According to DFT (r2SCAN), In3Pd4Zn in No. 123 has a volume of 16.6 Å³ per atom.
According to RPBE, a (12-31)-oriented Ni12P7Sc2 surface in No. 174 has an adsorption energy of H by RPBE of -0.59 eV, an adsorption energy of S by RPBE of -1.61 eV and an adsorption energy of H less that of S by RPBE of 1.01 eV.
According to the study of a defect (r2SCAN+rVV10, against HSE06's band edges), interstitial H in orthorhombic SiS2 in Ibam has a defect's formation energy in mid-gap, under the growth that favours it of 2.02 eV.
At the r2SCAN+rVV10 level, O3Rb2Ti in No. 64 shows an energy of formation of -2.65 eV per atom.
According to rev-vdW-DF2, NaO2Tb in No. 141 (remark: 4f moments left out) has a net moment of 0.00 μB per atom.
According to DFT (r2SCAN), a (112)-oriented CuNbSi surface in No. 129 has a surface energy of 2.26 J/m².
According to r2SCAN+rVV10, AlCdSbTe in No. 160 (remark: no self-trapped carrier was found) has a hole self-trapping energy of 0.00 eV.
According to the study of doping limits (r2SCAN, against HSE06's band edges), Cu6NbTaTe8 in No. 115 has a n-type doping limit below the conduction-band bottom of 0.14 eV, a p-type doping limit above the valence-band top of -0.31 eV and a lower doping limit of -0.31 eV.
At the r2SCAN+rVV10 level, neutral v_Ga in AgGaHg2Te4 in No. 121 (Ga-rich regime) shows a defect formation energy of 2.26 eV.
At the DFT (r2SCAN) level, Sm3Cu6Sn5 in Immm shows a shear modulus of 52 GPa and a Young's modulus of 132 GPa.
According to hybrid DFT (HSE06), NaSrHfSbO6 in F-43m has a calculated least direct gap of 5.50 eV, a density of 6.50 g/cm³ and an energy above competing phases of 15 meV/atom.
At the DFT (r2SCAN) level, the (110) surface of MnRhGe in Ima2 shows a work function of 4.27 eV.
According to DFT (r2SCAN), BiCd2SbO6 in P21 has a net moment of 0.00 μB per atom.
At the r2SCAN+rVV10 level, a (210)-oriented Al16Rh7Sc6 surface in No. 225 shows a surface energy of 1.99 J/m².
According to a search for surface states (r2SCAN), Ba3O6Y2 in No. 139 (remark: may differ on a face or cut of like energy) has a calculated reach of empty surface states into the gap of 0.00 eV, a calculated reach of filled surface states into the gap of 0.01 eV and a calculated part of the gap that surface states fill of 0.01 eV.
At the DFT (r2SCAN) level, a (10-1)-oriented Mo13V2 surface in No. 2 shows a work function of 4.01 eV.